DFT results

At the r²SCAN+rVV10 level, amorphous Hf36Ta33Si31 oxide (remark: a learned potential made the glass; this method failed its lab check; its conductivities tend to be low) shows a thermal conductivity (Allen-Feldman, 100 K) of 0.330 W/m-K, a thermal conductivity (Allen-Feldman, 150 K) of 0.438 W/m-K, a thermal conductivity (Allen-Feldman, 200 K) of 0.516 W/m-K, a thermal conductivity (Allen-Feldman, 250 K) of 0.574 W/m-K, a thermal conductivity (Allen-Feldman, 400 K) of 0.679 W/m-K and a thermal conductivity (Allen-Feldman, 500 K) of 0.716 W/m-K.

According to r²SCAN+rVV10, a-TaHfOx (Ta:Hf = 65:35) (remark: a learned potential made the glass; this method failed its lab check; its conductivities tend to be low) has a thermal conductivity (Allen-Feldman, 600 K) of 0.820 W/m-K.

At the r²SCAN+rVV10 level, a-SiCaBAlOx (Si:Ca:B:Al = 41:25:19:15) (remark: a learned potential made the glass; this method failed its lab check; its conductivities tend to be low) shows a thermal conductivity (Allen-Feldman, 600 K) of 0.944 W/m-K.

At the r²SCAN+rVV10 level, amorphous Si77K14Mg9 oxide (remark: a learned potential made the glass; the cells have voids; this method failed its lab check; its conductivities tend to be low) shows a thermal conductivity (Allen-Feldman, 600 K) of 0.979 W/m-K.